Calculated properties

According to ωB97X-D3(BJ), H + SiH₃Cl → HCl + SiH₃ (abstraction, gas phase) has a H-Cl distance (new bond in the second product) of 1.28 Å and a H-Cl Mayer bond order (new bond in the second product) of 0.99.
At the r²SCAN-D4//ωB97X-D3(BJ) level, dissociative electron ionisation of an isolated Fe(CO)₃(PH₃) molecule into Fe(CO)₂(PH₃)⁺, neutral CO and 2 outgoing electrons (remark: not checked against measurements; a ground state's spin is unsure) shows a thermochemical threshold energy at 0 K of 8.75 eV.
At the r²SCAN on HSE06 geometries level, Mn on Hf's site in monoclinic HfO2 [P21/c] (charge +1, spin 2, about C1 symmetry, nucleus: O with 3 Hf at 2.05 to 2.14 Å, 5.19 Å from the atom with the most spin) (remark: the ground state is unsure; the sign means little, as η is near 1) shows a quadrupole coupling eQVzz/h of ¹⁷O of -1.01 MHz.
According to ωB97X-D3(BJ), gaseous GeCl2(NH3)⁻ (doublet, in loosely held pieces, anion of: amminedichlorogermanium) has a zero-point energy of 1.032 eV, a lowest harmonic wavenumber of 33 cm-1 and a highest harmonic wavenumber of 3586 cm-1.